Computed values

zinc-blende cadmium(II) telluride [F-43m], vacancy-Na pair (VTe–NaCd), charge +1, atom: Cd with 3 Te at 2.76 Å, 3.6 Å from the defect by r²SCAN -> ground-state Bader charge of Cd 0.56 e, Δq<sub>Bader</sub>(Cd) relative to the pristine bulk -0.05 e
single Cd atom on unsupported 1H-phase TaS<sub>2</sub> monolayer with one substitutional O at an upper-face S site, where it lands from below by rev-vdW-DF2 -> q<sub>Bader</sub>(Cd) 0.57 e, m<sub>Hirshfeld</sub>(Cd) 0.22 μ_B, total magnetization 0.3 μ_B, shortest Cd–S distance d<sub>min</sub> 2.75 angstrom
HfC [Fm-3m], Cd migration by the vacancy mechanism, on Hf's site, paired with a vacancy of Hf by r²SCAN -> Bader charge on Cd at the saddle point 0.59 e, μ(Cd) at the transition state 0 μ_B, relaxation volume at the saddle point 5.5 Å³, shortest Cd-C interatomic distance at the saddle point 2.32 angstrom, shortest Cd-Hf interatomic distance at the saddle point 2.97 angstrom
Ru-Ti compound RuTi [Pm-3m], vacancy-mediated Cd diffusion, on Ru's site, paired with a vacancy of Ru by r²SCAN -> Bader charge on Cd at the saddle point -0.72 e, μ(Cd) at the transition state 0 μ_B, relaxation volume at the saddle point 8.0 Å³, shortest Cd-Ti interatomic distance at the saddle point 2.73 angstrom, shortest Cd-Ru interatomic distance at the saddle point 3.02 angstrom
NiSi [Pnma], added Cd atom, having taken the site of one Ni, which it pushed off by r²SCAN -> Cd Bader charge 0.21 e, Cd magnetic moment 0 μ_B, Ω<sub>rel</sub> 25.3 Å³, closest Cd-Si contact 2.49 angstrom, closest Cd-Ni contact 2.51 angstrom
tantalum(IV) carbide (TaC) [Fm-3m], vacancy-mediated Cd diffusion, on C's site, paired with a vacancy of C by r²SCAN -> net atomic charge of Cd from Bader analysis, lowest-energy state -0.64 e, local magnetic moment on Cd in the most stable configuration 0 μ_B, relaxation volume in the lowest-energy state 13.3 Å³, shortest Cd-Ta distance in the lowest-energy state 2.51 angstrom, shortest Cd-C distance in the lowest-energy state 3.12 angstrom